DFT results

r²SCAN run on TaWMo2As4 in Pmm2 finished: V/N = 16 Å3/atom
LDA run on Ge3Si3N8 in C2, +1.5% shear, axes [010] and [001] finished: avg. NN distance rNN = 1.751 Å, shortest N–neighbor distance in the first coordination shell = 1.718 Å, longest N bond length in the first coordination shell = 1.854 Å
SevenNet-l3i5 (machine-learned potential) run on NiPdCoMn in Pmm2, (010) in-plane biaxial strain of +1% (remark: doubtful: it relaxed to a cell whose proportions differ from the given one's by over 8%) finished: V/N = 12 Å3/atom
PBE run on Al2CuIr in P4/mmm finished: bulk modulus = 163 GPa
PBEsol run on LaNi4Zn in P-6m2 finished: formation energy = -0.3 eV per atom
PBEsol run on Cd2Zn2S3Se in P3m1 finished: lowest zone-center optical phonon frequency (negative if imaginary) = 32.19 cm-1
PET-OMAD-S (machine-learned potential) run on TiWO4 in Cmmm finished: V/N = 11 Å3/atom
PBE run on TiTaSi2 in Cmmm, (010) in-plane biaxial strain of +1.6% finished: density of states N(E) averaged over approximately EF ± 0.2 eV = 0.520 states/eV per atom, E_strain = 8.433 meV per atom, direction-averaged in-plane stress σip (positive for tension) = 5.243 GPa
PBE0@PBE run on magnesium hafnate in Cmce finished: theoretical direct band gap = 5.920 eV
r²SCAN run on rutile HfO2 in P42/mnm, +3.6% uniaxial strain along [100], other dimensions held finished: mean electronic dielectric constant ε∞ = 4.351 [experiment: unstrained HfO2 (phase not stated): electronic permittivity 4 (refractive index squared)]
SevenNet-0 (machine-learned potential) run on V4NbTa in F-43m (remark: without LO-TO splitting) finished: highest-frequency Γ mode without LO–TO splitting = 164 cm-1
RPBE+D3 run on BiSbSeTe2, 2D sheet, in-plane uniaxial ε = +3.2%, ⊥ shortest lattice translation, other dimensions kept constant (remark: doubtful) finished: E_vac − E_CBM = 4.6 eV